Computed values

[r2SCAN+D3(BJ)] InS [R-3m], 2D form, 1 layer thick: cleaving energy = 0.27 J/m²